First-principles data

When the (0001) surface of Sr3Mg2Cu2P4 (P-3m1) (ending in Mg over P) is calculated with DFT (r2SCAN), the shift of the outer Mg atoms toward the vacuum, relative to the slab midplane is -0.11 Å. We ran r2SCAN+rVV10 on In<sub>2</sub>BrCl (#38) and found that its computed bandgap is 1.0 eV. When the P<sub>Si</sub> defect in β-Si<sub>3</sub>N<sub>4</sub> is calculated with PBE0 (remark: some electrons of P_Si(-3) may be the host's own), the transition level ε(-1/-3) measured from the VBM is 5.38 eV. We ran r2SCAN+rVV10 with HSE06 band edges on Te vacancy in BiSbTe3 (P2/m) (site 2n at 0.28 0.5 0.36, in the growth that favours it most) (remark: further charges may be stable) and found that its E<sub>form</sub> at the VBM (q = +2) is 1.00 eV and its E<sub>form</sub> at the VBM (q = 0) is 1.45 eV. We ran hybrid DFT (HSE06) on the (100) facet of BaSr<sub>3</sub>Ti<sub>4</sub>O<sub>12</sub> (#123) (top layer BaSr<sub>3</sub>O<sub>4</sub>, then Ti<sub>4</sub>O<sub>8</sub>, from the bulk band edges) and found that its electron affinity (EA) is 0.9 eV. When the Al<sub>Hf</sub> defect in HfZrO<sub>4</sub> (#65) is calculated with r2SCAN with HSE06 band edges, the zero-phonon line (ZPL) for electron capture at q = 0 is 4.42 eV, the reorganisation energy λ for electron capture by a centre of charge 0 is 1.41 eV, the avg. phonon energy (e⁻ capture at q = 0) is 52 meV, the lower-bound estimate of the Huang–Rhys parameter S for electron trapping in charge state 0 is 27.3, the classical activation energy for non-radiative electron capture by a centre of charge 0 is 1.60 eV and the free-to-bound emission peak (radiative electron capture, initial q = 0) is 3.00 eV. When Na<sub>2</sub>Ba<sub>2</sub>UO<sub>2</sub>S<sub>4</sub> (#2) is calculated with r2SCAN with HSE06 band edges (remark: only lower bounds), the p-type Fermi-level pinning energy relative to the valence band maximum is 0.38 eV and the n-type doping limit below the CBM is 0.37 eV. We ran r2SCAN with HSE06 band edges on the Va<sub>Sr</sub> defect in SrY<sub>2</sub>O<sub>4</sub> (#227) and found that its full width at half maximum of the emission band at 300 K for electron capture at charge -1 is 0.67 eV.